TiAuIn2 in P4/mmm, gallium dopant on an indium site, on 1 of 16 sublattice sites / HISS / electronic density of states near the Fermi level (within about 0.4 eV): 0.440 states/eV per atom
pyrite-type PdN2 in Pa-3 / PBEsol+DMFT / long-time d-shell moment in the paramagnet (maximum over sites): 0.031 μB / highest instantaneous on-site magnetic moment of the d electrons: 0.926 μB
La4Pt3Au in Pmm2, neutral Au interstitial, 32-atom cell / r2SCAN+SOC / electronic density of states near the Fermi level (within about 0.4 eV): 0.672 states/eV per atom
FePtNi2(100) slab in I4/mmm, 3.6-Å-thick slab / DFT-HSE06 (remark: doubtful: the cells may be in different spin or electronic states, so their differences needn't come from the stated change) / magnetization M: 1.43 μB per atom